Calculated properties

r²SCAN gives Ca4ScGa5O13 (I-4) a ΔEf of -2.64 eV per atom.
SCAN predicts that the scandium indium aluminum nitride ScInAl2N4 (P-4m2) has a ΔEf of -1.24 eV per atom.